{"formula": "W on amorphous Al₂O₃", "xc": "r2SCAN meta-GGA", "remark": "a learned potential made the glass; this method failed a lab check: effective work function on HfO₂", "effective work function of the metal on the dielectric [eV]": 4.02}
{"formula": "ZnTe (110) on cubic CdSe (110)", "xc": "r²SCAN+rVV10", "separation work [J m-2]": 0.936, "minimum interfacial distance [Å]": 2.45, "dipole-induced potential shift at the interface [eV]": 0.0101}
{"formula": "SrMg (110) on ZnGa₂O₄ (110)", "xc": "r²SCAN+rVV10", "minimum interfacial distance [Å]": 1.98, "dipole-induced potential shift at the interface [eV]": -1.40}
{"formula": "TiO₂ (101) [I4₁/amd] on Sr₂SnS₄ (100)", "xc": "r²SCAN+rVV10", "separation work [J m-2]": 0.620, "minimum interfacial distance [Å]": 2.43, "dipole-induced potential shift at the interface [eV]": 1.13}
{"formula": "PtSeS on PtSeTe", "xc": "r²SCAN+rVV10", "interlayer adhesion energy [meV Å⁻²]": 15.7, "interfacial distance [Å]": 3.46, "interface dipole (ID) [eV]": 0.410}
{"formula": "SrF₂ (111) on BaHfN₂ (001)", "xc": "r²SCAN+rVV10 with HSE06 band edges", "valence band step from BaHfN₂ to SrF₂ [eV]": -6.60, "conduction band step from BaHfN₂ to SrF₂ [eV]": 0.325}
{"formula": "NiSi₂ (110) on GaP (110)", "xc": "r²SCAN+rVV10", "minimum interfacial distance [Å]": 2.29, "dipole-induced potential shift at the interface [eV]": 0.158}
{"formula": "AuZn (100) on MgO (100)", "xc": "r²SCAN+rVV10 with HSE06 band edges", "remark": "this method failed a lab check: a barrier's change between two metals on one substrate", "Schottky barrier height for electrons [eV]": 2.86, "Schottky barrier height for holes [eV]": 3.84}